{"formula": "Cl substituting for Al at the (211) twin boundary in θ-CuAl2", "case": "1.36 solute atoms per nm²", "xc": "RPBE", "remark": "not checked against measurements; may include another fault beside the boundary", "ΔE_seg, most stable site, referenced to the like site in bulk CuAl2 (negative for binding) [eV]": -0.69}